Computed values

formula  symmetry  case  theory  remark  result
a-InGaZnO (In:Ga:Zn = 1:2:1)  -  O atom (neighbours Zn at 1.93 Å (which has 4 O), In at 2.04 Å (5 O), In at 2.20 Å (6 O)), quenched sample no. 1, free of defects  HSE06 ΔSCF on r2SCAN geometries  not checked against measurements; a learned potential made the glass  oxygen 1s core-level binding energy minus its mean value in the film without defects -0.53 eV
a-InGaZnO (In:Ga:Zn = 2:3:1)  -  O atom (neighbours Ga at 1.81 Å (which has 4 O), Ga at 1.83 Å (4 O), In at 2.41 Å (5 O); 3.91 Å from the defect) at an O vacancy holding two H (charge 0; as two H on metals; the missing O was bonded to 2 In, 1 Ga and 1 Zn; nearest metals In at 1.8 Å, Ga at 2.1 Å, Zn at 2.4 Å, In at 2.4 Å and In at 3.4 Å)  LAK ΔSCF on r2SCAN geometries  not checked against measurements; a learned potential made the glass  oxygen 1s core-level binding energy minus its mean value in the film without defects 0.07 eV
α-quartz SiO₂  P3₂21, no. 154  vacancy–C defect pair (Vac_O–C_Si), charge +2, atom: O with 1 C at 1.29 Å and 1 Si at 1.73 Å, 1.3 Å from the defect  PBEsol ΔSCF on r2SCAN geometries  such values missed their lab check; an unsure alignment  ΔBE(O 1s) vs. defect-free bulk 3.52 eV
amorphous In-Zn oxide (In:Zn = 1:1)  -  O atom (of a hydroxyl; neighbours In at 2.14 Å (which has 6 O), In at 2.19 Å (6 O), In at 2.39 Å (6 O); H at 0.989 Å; 0.99 Å from the defect) at an O vacancy holding two H (charge +2; as one H on metal and a hydroxyl; the missing O was bonded to 4 In; nearest metals In at 2.0 Å, In at 2.1 Å, In at 2.4 Å, In at 2.6 Å and In at 3.5 Å)  r2SCAN ΔSCF  a learned potential made the glass; without the cell's charged background, about 0.2 eV higher per unit of positive charge  oxygen 1s core-level binding energy minus its mean value in the film without defects 1.33 eV
a-InGaZnO (In:Ga:Zn = 2:1:2)  -  O atom (of a hydroxyl; neighbours Zn at 1.91 Å (which has 4 O), Zn at 2.03 Å (4 O), In at 2.28 Å (6 O); H at 1.017 Å; 1.02 Å from the defect) at interstitial H (charge -1; as a hydroxyl; nearest metals Zn at 2.4 Å, In at 2.5 Å, Zn at 2.7 Å, Zn at 2.7 Å and In at 2.9 Å)  LAK ΔSCF on r2SCAN geometries  a learned potential made the glass; metals trap two of the electrons, and in HSE06 such forms are almost never as stable as charge +1; includes a lasting rearrangement of the glass; without the cell's charged background, about 0.2 eV higher per unit of positive charge  oxygen 1s core-level binding energy minus its mean value in the film without defects 1.68 eV
clean C54-TiSi₂(001)  -  O atom (bonded to C, and to Ti of the surface) of intact adsorbed CoCp(CO)2, adsorbate coverage of 0.64 per nm²  PBEsol ΔSCF on r2SCAN+rVV10 geometries  not checked against measurements; the thin slab distorts; the surface is metastable, as it has a lower form; at best metastable, as a reacted form is lower; a bond of the surface opens  core-level O 1s binding-energy shift (relative to O bonded to C in gaseous CoCp(CO)2, after adding the adsorbate-free surface's work function) -3.56 eV
monoclinic Ga₂O₃  -  Cl dopant on an O site (Cl_O), charge +1, on the O site with 3 Ga at 1.84 to 1.94 Å, atom: O with 4 Ga at 1.89 to 2.06 Å, 2.9 Å from the defect  HSE06 ΔSCF on r2SCAN geometries  such values missed their lab check  O 1s BE shift referenced to the same crystallographic site in the pristine host 0.57 eV; O 1s BE shift referenced to the mean over O sites in the pristine host 0.67 eV
SiO₂ on (001) silicon  -  O atom (bonded to 3 Si at 1.76 to 1.85 Å; 1.8 Å from the defect's centre; 4.3 Å into the amorphous SiO2 from the interface) at a Si dangling bond (backed by three O) (charge +1; 3.4 Å into the amorphous SiO2 from the interface) in a stack  HSE06 ΔSCF  atoms' shifts narrowly missed their lab check; one small model of the interface  O 1s CLS vs. mean BE inside defect-free a-SiO₂ 2.76 eV